## hexagonal N1 Ta1 (P-62m)
PBEsol on rescaled r²SCAN geometries results
formation energy per atom: -1.34 eV/atom
lab value: N1 Ta1 (phase not stated): formation enthalpy = -58.2 kcal/mol, or -1.26 eV/atom (298 K)

## gas-phase dissociative ionization e⁻ + InMe(OMe) → In(OMe)⁺ + CH3 + 2 e⁻
CCSD(T)//ωB97X-D3(BJ) results
remark: not checked against measurements
thermodynamic threshold energy at 0 K: 8.98 eV

## fluorinated wz-ZnO(10-10), 11.9 F nm⁻², ligand transfer F* + HCOOH → HCOO* + HF, which hands HCOO to a top Zn atom (originally bonded to 4 F and 1 O), 1.34 nm² surface cell
RPBE//r²SCAN+rVV10 results
remark: r2SCAN+rVV10 missed its lab check on barriers; a lower path may exist; the surface is metastable, as it has a lower form
activation energy from the adsorbed state: 0.72 eV
ΔE_TS (relative to the separated reactants): 0.56 eV
reverse activation energy from the adsorbed products: 0.11 eV
maximum energy climb along the path through desorption, from any state to a later one: 0.72 eV

## BPSG with an atomic ratio B:P:Si = 3:2:14 (modeled as Si28B6P4O75), reaction P=O + H2O → P(OH)-OH of one molecule with one P=O bond, at one 1.45 Å bond picked as typical, with the attacked P bonded to O at 1.45, O at 1.57, O at 1.57 and O at 1.58 Å, and the double bond's O to P at 1.45 Å, the 1st of 2 such
r²SCAN on r²SCAN+rVV10 geometries results
remark: barely checked against measurements; the glass is a bond-switching model; probably about 0.2 eV too low, to judge by coupled cluster on molecules
relative TS energy ΔE_TS (w.r.t. the gas-phase reactant and guest-free glass): 1.09 eV

## missing O atom with Se added, near the boundary of amorphous Al2O3 on amorphous InGaZnO4, depth in a-Al2O3 = 0.6 Å, relative to interface 1
HSE06 results
remark: one site in one model; a lower structure may be missing; the passivant doesn't stay bonded at the defect; includes a wider rearrangement of the stack; its depth differs with its charge; not checked against measurements
passivation reaction energy (negative if exothermic) exchanging atoms with trigonal Se (Fermi level at mid-gap of amorphous InGaZnO4): 1.71 eV
ΔE for passivation by H2Se with H2 released, negative if exothermic, E_F at mid-gap of a-InGaZnO4: 1.70 eV

## ZrSi2(021) slab with one C atom substituted at the Zr site 4.3 Å below its Si-terminated surface, axes c < a < b, C relaxes off the site
BEEF-vdW on rescaled rev-vdW-DF2 geometries results
remark: the same calculation in rev-vdW-DF2 missed its lab check on pure metals
energy cost of replacing one zirconium atom by carbon, relative to gaseous CH4 less 2 H2 and to solid zirconium: 6.09 eV
segregation energy relative to the equivalent site 4.6 Å below the surface (negative if this site is favored): -0.43 eV

## single Sb atom on freestanding 1H-MoS2 monolayer with one S vacancy in the top S layer
HSE06+rVV10 on r²SCAN+rVV10 geometries results
remark: not checked against measurements
energy barrier for penetration through the sheet from above, measured from the landing site: 7.60 eV
crossing barrier from the lower face to the upper face, with the landed adatom as initial state: 4.62 eV

## gas-phase reaction CH3C(CH3)NH → CH3C(CH3)N + H
a collision-limit estimate on ωB97M-V//PBE0-D3(BJ) with Lindemann falloff results
remark: not checked against measurements
decadic logarithm of the maximum rate coefficient in s⁻¹ at 300 °C in 100 Pa of N2: -17.7

## 4H-SiC (P63mc), interstitial C next to interstitial O, in its lowest form at each charge
DD-r²SCAN results
remark: not checked against measurements
lowest principal value of the force dipole tensor at defect charge q = +2, Fermi level at the top of the valence band (positive when it dilates the crystal): 13.0 eV
middle principal elastic dipole moment at charge +2, Fermi level at VBM (sign convention: positive expands the crystal): 15.5 eV
P_1 in the +2 charge state for E_F = E_v (elastic dipole principal values ordered P_1 ≥ P_2 ≥ P_3, positive for dilatation of the crystal): 49.7 eV

## Si, N substitutional next to a Pt substitutional, charge 0, spin 1/2, about C1 symmetry, nucleus: Si with 1 Pt at 2.34 Å and 3 Si at 2.35 to 2.40 Å, 2.34 Å from the atom with the most spin
DD-PBE0 on HSE06 geometries results
remark: this charge is never the stable one
net unpaired spin inside the atomic Voronoi polyhedron: 0.070 electrons

## Hf0.5Zr0.5O2 (polar orthorhombic, No. 29) doped with Ga and Ta on 3.12% and 3.12% of the cation sites respectively, cell relaxed to zero stress, single Hf15Zr15GaTaO64 SQS, all units switched together through Pbcm, oxygen penetrating the cation planes
r²SCAN+rVV10 results
saddle-point volume per cation site: 32.46 Å³
theoretical band gap (at the transition state): 4.29 eV

## amorphous SiO2 of low density, one He atom, at one cell's bottleneck, in a ring of 8 Si and 8 O atoms, centred 2.31 Å from the nearest atom of the undisturbed glass, closest contact He to O 2.44 Å
r²SCAN on r²SCAN+rVV10 geometries results
remark: not checked against measurements; the glass is a bond-switching model
E_TS − E_gas for permeation (TS: highest point of the easiest path through the glass, gas: free-gas reference state): 0.16 eV
migration energy E_m (deepest site to the peak of the lowest-barrier path across the glass): 0.17 eV